First-principles data

1. Al4GaAs4Sb (R3m), (11-20) surface plane, 4.1 Å film: DFT-PBEsol ionization potential 5.44 eV